Calculated properties

At the r2SCAN level, hafnium replacing copper (Hf_{Cu}) in auricupride (AuCu3) (1 in 24) shows a cell parameter a of 3.765 Å, an average bond length at the dopant site (12 nearest neighbors) of 2.724 Å and a relative change in volume per atom of 2.558 %. According to LDA, Bi2Hf3P2Ti [P3m1] has a N(E) within ~0.2 eV of E_F of 0.305 states/eV per atom. At the LDA level, Ga3AlAs4 [R3m] shows a calculated largest energy gap near the Fermi level of 0.510 eV and a calculated gap between the highest occupied and lowest unoccupied levels of 0.510 eV. In experiments on Ga0.75Al0.25As (alloy, F-43m), the band gap is 1.81 eV (film, 300 K, direct, reflectivity). At the PBEsol level, manganese replacing antimony (Mn_{Sb}) in Sb2Sc3Te [C2/m] (1 in 10) shows a substitution energy E_sub of 4.19 eV. According to TASK, the (111) surface of Br6PoRb2 [Fm-3m] (6.2 Å film) has an ionization potential (IP) of 6.80 eV. At the optB88-vdW level, Se3Sn2 [P-3m1] shows a N(E) within ~0.2 eV of E_F of 0.483 states/eV per atom, a G_VRH of 13.10 GPa, a Hill-averaged Young's modulus of 35.15 GPa, an elastic stiffness c11 of 68.28 GPa, an elastic stiffness c12 of 26.60 GPa and an elastic stiffness c13 of 24.18 GPa. According to HSE03, a neutral manganese monovacancy (V_{Mn}) in Au5MnZn2 [Pbam] (32-atom cell) has a N(E) within ~0.4 eV of E_F of 0.264 states/eV per atom, an electron spin polarization in an energy window around E_F of -4.87 %, a net spin magnetization integrated over the cell of 13.64 μ_B and a largest local magnetic moment (spin contribution) of 4.457 μ_B. According to SCAN+rVV10, the (001) surface of SiTaV [Pnma] (15.7 Å film) has a N(E) within ~0.2 eV of E_F of 0.552 states/eV per atom.